Simulation summary

## Heusler GaRu₂Ta in No. 225
DFT (r2SCAN) results
Ru 4d electron count per atom (filled states): 7.4
occupied Ru 4d band centre relative to E_F: -3.34 eV
Ta 5d electron count per atom (filled states): 3.7
occupied Ta 5d band centre relative to E_F: -3.95 eV
Ga 4s electron count per atom (filled states): 1.1
occupied Ga 4s band centre relative to E_F: -8.12 eV

## K2GeO3 in Cmc21
DFT (r2SCAN) results
K 3p electron count per atom (filled states): 6.0
DOS-weighted average of E − E_VBM over occupied K 3p states: -11.63 eV
Ge 4s electron count per atom (filled states): 0.6
DOS-weighted average of E − E_VBM over occupied Ge 4s states: -6.52 eV
Ge 4p electron count per atom (filled states): 1.0
DOS-weighted average of E − E_VBM over occupied Ge 4p states: -3.23 eV

## YAu2Zn2 in I4/mmm
DFT (r2SCAN) results
Y 4d electron count per atom (filled states): 2.2
occupied Y 4d band centre relative to E_F: -2.72 eV
Au 5d electron count per atom (filled states): 9.7
occupied Au 5d band centre relative to E_F: -5.16 eV
Zn 3d electron count per atom (filled states): 10
occupied Zn 3d band centre relative to E_F: -7.57 eV

## C₇H₈AgN₃O₄ in No. 2
r²SCAN+rVV10 results
N 2p electron count per atom (filled states): 3.4
DOS-weighted average of E − E_VBM over occupied N 2p states: -6.52 eV
H 1s electron count per atom (filled states): 0.5
DOS-weighted average of E − E_VBM over occupied H 1s states: -7.19 eV

## C16H18NO3P in P-1
r²SCAN+rVV10 results
C 2p electron count per atom (filled states): 2.9
DOS-weighted average of E − E_VBM over occupied C 2p states: -4.47 eV
H 1s electron count per atom (filled states): 0.7
DOS-weighted average of E − E_VBM over occupied H 1s states: -5.10 eV
P 3p electron count per atom (filled states): 1.1
DOS-weighted average of E − E_VBM over occupied P 3p states: -6.39 eV

## NiPd₂Sr₂ in No. 71
DFT (r2SCAN) results
Ni 3d electron count per atom (filled states): 9.0
occupied Ni 3d band centre relative to E_F: -1.09 eV
Pd 4d electron count per atom (filled states): 9.6
occupied Pd 4d band centre relative to E_F: -2.96 eV

## In3TiCl6 in P21/c
r²SCAN+U+rVV10 results
In 5s electron count per atom (filled states): 1.8
DOS-weighted average of E − E_VBM over occupied In 5s states: -2.74 eV
In 5p electron count per atom (filled states): 0.9
Ti 3d electron count per atom (filled states): 2.4
DOS-weighted average of E − E_VBM over occupied Ti 3d states: -2.77 eV
Cl 3p electron count per atom (filled states): 5.4

## CeLa₂Na₃Te₆ in No. 12
r²SCAN+rVV10 results
La 5d electron count per atom (filled states): 1.8
La 4f electron count per atom (filled states): 0.2
DOS-weighted average of E − E_VBM over occupied La 4f states: -1.53 eV
Ce 5d electron count per atom (filled states): 1.8
Ce 4f electron count per atom (filled states): 1.2
DOS-weighted average of E − E_VBM over occupied Ce 4f states: -0.13 eV

## C₁₆H₁₀O₄ in No. 14
r²SCAN+rVV10 results
C 2p electron count per atom (filled states): 2.6
DOS-weighted average of E − E_VBM over occupied C 2p states: -5.89 eV
H 1s electron count per atom (filled states): 0.7
DOS-weighted average of E − E_VBM over occupied H 1s states: -7.63 eV
O 2p electron count per atom (filled states): 4.0
DOS-weighted average of E − E_VBM over occupied O 2p states: -6.61 eV

## Br₄MnTl₂ in No. 11
r²SCAN+U+rVV10 results
Tl 6s electron count per atom (filled states): 2.0
DOS-weighted average of E − E_VBM over occupied Tl 6s states: -3.47 eV
Tl 6p electron count per atom (filled states): 0.8
Mn 3d electron count per atom (filled states): 5.2
DOS-weighted average of E − E_VBM over occupied Mn 3d states: -2.94 eV
Br 4p electron count per atom (filled states): 5.5

## HgO₄W in No. 15
DFT (r2SCAN) results
Hg 5d electron count per atom (filled states): 9.8
DOS-weighted average of E − E_VBM over occupied Hg 5d states: -4.94 eV
W 5d electron count per atom (filled states): 3.1
DOS-weighted average of E − E_VBM over occupied W 5d states: -4.09 eV
O 2p electron count per atom (filled states): 4.9
DOS-weighted average of E − E_VBM over occupied O 2p states: -2.76 eV

## Al₄AuCu₃Y₂ in No. 115
DFT (r2SCAN) results
Al 3p electron count per atom (filled states): 2.5
occupied Al 3p band centre relative to E_F: -2.89 eV

## In₂YZr in No. 65
DFT (r2SCAN) results
Y 4d electron count per atom (filled states): 2.2
occupied Y 4d band centre relative to E_F: -2.00 eV
Zr 4d electron count per atom (filled states): 3.1
occupied Zr 4d band centre relative to E_F: -1.47 eV
In 5s electron count per atom (filled states): 1.1
occupied In 5s band centre relative to E_F: -5.93 eV

## antifluorite BBe₂ in No. 225
DFT (r2SCAN) results
B 2p electron count per atom (filled states): 2.6
occupied B 2p band centre relative to E_F: -2.88 eV

## Bi₂IrNaO₆ in No. 14
DFT (r2SCAN) results
Bi 6s electron count per atom (filled states): 1.7
DOS-weighted average of E − E_VBM over occupied Bi 6s states: -9.09 eV
Bi 6p electron count per atom (filled states): 1.3
DOS-weighted average of E − E_VBM over occupied Bi 6p states: -4.24 eV
Ir 5d electron count per atom (filled states): 6.4
DOS-weighted average of E − E_VBM over occupied Ir 5d states: -4.07 eV

## Ca₆InMg₂ in No. 164
DFT (r2SCAN) results
In 5s electron count per atom (filled states): 1.7
occupied In 5s band centre relative to E_F: -5.21 eV
In 5p electron count per atom (filled states): 3.7
occupied In 5p band centre relative to E_F: -1.28 eV